amorphous SiO2 with 4.1 OH per nm², reaction [C2H3O2]* + Ru(cymene)(chd) → [C2H3O2]Ru(cymene)* + chd (Ru(cymene)(chd) = (1,3-cyclohexadiene)(p-cymene)ruthenium) at a full inhibitor layer of acetic acid (bound by AcOH + OH* → C2H3O2* + H2O; 3.4 per nm²), less one molecule per cell,, 1.45 nm² cell; ωB97M-V//r2SCAN+rVV10 (remark: not checked against measurements; from a constrained structure, not a true saddle; one patch of a glass that a learned potential made; the slab has a lower form; the true top may be higher); transition-state energy referenced to the reactants at infinite separation 2.47 eV; energy barrier with respect to the adsorbed state 3.50 eV
OH-terminated amorphous HfO₂ (6.7 OH nm⁻²), reaction Hf(NEtMe)4 → HfC12H32N4(H)* (in which the surface's O-H bond parts, with what it took from the surface in brackets; Hf(NEtMe)4 = tetrakis(ethylmethylamido)hafnium) at a full inhibitor layer of aniline (bound by aniline + OH* → C6H6N* + H2O; 4.2 per nm²), 1.19 nm² supercell; HSE06-D3(BJ)//r2SCAN+rVV10 (remark: not checked against measurements; a surface atom is drawn up, over an unknown barrier; an unconfirmed saddle; one patch of a glass that a learned potential made); transition-state energy referenced to the reactants at infinite separation 1.33 eV; transition-state destabilization by the inhibitor (positive if raised), inhibited minus uninhibited surface at their respective best sites 3.08 eV